First-principles data

Compound; Space group; Case; Method; Remark; Result
tetragonal Mg2YSi2; P4/mmm; neutral Mg monovacancy (site 2 of 2), 30-atom cell, from the pure elements; PET-MAD-S 1.6 (machine-learned potential); -; E_form 0.66 eV
BaAgAlH6; F-43m; neutral Al interstitial, 36-atom cell; GGA-PBEsol; doubtful: a label or description may not fit the structure that was computed; maximum atomic displacement in the host lattice 2.988 angstrom